Computed values

* rearranged form of bare monoclinic HfO2(001), then modified (O replaced by S: 2.8 per nm²), recoil ejection of Hf from the surface, kick along the outward normal to the Hf atom, which has 4 Hf-O and 2 Hf-S bonds to the surface and lies 1.16 Å below the highest atom, 1.06 nm² cell at 0 K, one trajectory after a recoil of 16.98 eV, the departing fragment being the kicked atoms with any ligands that hung on them, less any that have broken away: r²SCAN molecular dynamics magnetic moment within the departing fragment's atomic spheres (at 117.97 fs) 0.00 μB, magnetic moment within the departing fragment's atomic spheres (at 154.83 fs) 0.00 μB, magnetic moment within the departing fragment's atomic spheres (at 209.59 fs) 0.00 μB, magnetic moment within the departing fragment's atomic spheres (at 270.78 fs) 0.00 μB, magnetic moment within the departing fragment's atomic spheres (at 321.13 fs) 0.00 μB
* initially bare W(110), then modified (added H: 10.6 per nm²), recoil ejection of WH from the surface, kick along the outward normal to the group WH as a whole with ligands that it shared with its neighbours, which has 10 W-W, 2 W-H and 2 H-W bonds to the surface and whose W lies 1.06 Å below the highest atom, 0.85 nm² cell at 0 K, one trajectory after a recoil of 11.46 eV, the departing fragment being the kicked atoms with any ligands that hung on them, less any that have broken away: r²SCAN molecular dynamics magnetic moment within the departing fragment's atomic spheres (at 16.19 fs) 0.00 μB, magnetic moment within the departing fragment's atomic spheres (at 31.59 fs) 1.42 μB, magnetic moment within the departing fragment's atomic spheres (at 50.38 fs) 2.19 μB, magnetic moment within the departing fragment's atomic spheres (at 70.54 fs) 2.48 μB, magnetic moment within the departing fragment's atomic spheres (at 96.57 fs) 3.83 μB, magnetic moment within the departing fragment's atomic spheres (at 129.9 fs) 4.19 μB
* Si(100)-(2×1), with one H on each dimer atom, then modified (H replaced by I: 6.8 per nm²), recoil ejection of SiI from the surface, kick along the outward normal to the group SiI as a whole, which has 3 Si-Si bonds to the surface and whose Si lies 2.45 Å below the highest atom, 1.18 nm² cell at 0 K, one trajectory after a recoil of 27.43 eV, the departing fragment being the kicked atoms with any ligands that hung on them, less any that have broken away: r²SCAN molecular dynamics magnetic moment within the departing fragment's atomic spheres (at 9.01 fs) 0.00 μB, magnetic moment within the departing fragment's atomic spheres (at 18.32 fs) 0.00 μB, magnetic moment within the departing fragment's atomic spheres (at 27.76 fs) 0.26 μB, magnetic moment within the departing fragment's atomic spheres (at 37.35 fs) 0.21 μB, magnetic moment within the departing fragment's atomic spheres (at 47.11 fs) 0.14 μB, magnetic moment within the departing fragment's atomic spheres (at 57.09 fs) 0.12 μB
* rearranged form of fluorinated wurtzite ZnO(10-10), with F, recoil ejection of ZnF from the surface, kick along the outward normal to the group ZnF as a whole with ligands that it shared with its neighbours, which has 3 Zn-F, 1 Zn-O and 1 F-Zn bonds to the surface and whose Zn lies 1.34 Å below the highest atom, 1.34 nm² cell at 0 K, one trajectory after a recoil of 6.119 eV, the departing fragment being the kicked atoms with any ligands that hung on them, less any that have broken away: r²SCAN molecular dynamics (remark: may be off, as the trajectory didn't conserve energy well) magnetic moment within the departing fragment's atomic spheres (at 15.28 fs) 0.00 μB, magnetic moment within the departing fragment's atomic spheres (at 32.36 fs) 0.00 μB, magnetic moment within the departing fragment's atomic spheres (at 53.36 fs) 0.00 μB, magnetic moment within the departing fragment's atomic spheres (at 74.36 fs) 0.00 μB, magnetic moment within the departing fragment's atomic spheres (at 104.36 fs) 0.00 μB, magnetic moment within the departing fragment's atomic spheres (at 146.36 fs) 0.00 μB